Computed values

Al₃P₂N in Imm2, no. 44; TPSS; directionally averaged hole effective mass (harmonic mean): 0.520 m_0
3C-SiC in F-43m, +4.5% biaxial strain in the (110) plane, other dimensions held; GLLB-SC; directionally averaged hole effective mass (harmonic mean): 0.484 m_0 [experiment: unstrained SiC (3C, F-43m): hole mass 0.45 m_e]
AlN, uniaxial strain ∥ [112̄0]: +1%; PBE+D3(BJ); directionally averaged hole effective mass (harmonic mean): 0.663 m_0
zinc-blende ZnS; PBEsol; directionally averaged hole effective mass (harmonic mean): 0.354 m_0 [experiment: hole mass 0.59 m_e (zincblende, 300 K)]
GaP, at 0.5 GPa; PBE; directionally averaged hole effective mass (harmonic mean): 0.215 m_0 [experiment: GaP (F-43m) at ambient pressure: hole mass 0.67 m_e (300 K)]
ZnSe, uniaxial strain ∥ [001]: -2%; rSCAN; directionally averaged hole effective mass (harmonic mean): 0.276 m_0; E_strain: 1.474 meV/atom; uniaxial stress (+ tensile, − compressive): -1.003 GPa [experiment: unstrained ZnSe (zincblende, F-43m): hole mass 0.6 m_e]
cubic BAs in F4̄3m, no. 216; PBE+D4; directionally averaged hole effective mass (harmonic mean): 0.233 m_0
zinc-blende InP in F-43m, -0.75% uniaxial strain along [001]; PBE; directionally averaged hole effective mass (harmonic mean): 0.125 m_0 [experiment: unstrained InP (F-43m): hole mass 0.64 m_e]